formula; space group; theory; result
EuHf₂O₆Sr; Cmmm; r2SCAN+U, with Eu²⁺ and U = 5 eV; "lowest-lying empty 4f level position calculated with r2SCAN + Hubbard U 12.6 eV; position of the highest occupied 4f level (r2SCAN+U) 1.8 eV"
V2ClF5; C2/m; r2SCAN+rVV10; "ρ 3.21 g/cm³; cohesive energy per atom 4.93 eV atom⁻¹"
TiBeSi2; I4/mmm; r²SCAN; "ρ 3.60 g/cm³; cohesive energy per atom 4.75 eV atom⁻¹; density of states at the Fermi energy 0.24 per eV per atom"
Zr2TiPb; P42/mmc; PBE; "ρ 8.37 g/cm³; energy relative to competing phases 73 meV per atom; cohesive energy per atom 5.25 eV atom⁻¹; density of states at the Fermi energy 1.56 per eV per atom"